Simulation summary

| Formula | Space group | System | Method | Remark | Lowest ω_opt(Γ) (< 0 if imaginary) [cm^-1] |
|---|---|---|---|---|---|
| hexagonal W2AlC | P6_3/mmc | -0.75% biaxial strain in the (10-10) plane | HSE | - | 58.55 |
| tetragonal CsLiMnTe2 | I-4m2 | -0.8% biaxial strain in the (001) plane | HSE | not the ground state | 46.24 |